As2 Ge1 Hg2 P2 Sn1 (C2), 1 + 1 superlattice by MACE-MPA-0 (machine-learned potential) → volume 26.1 Å³ per atom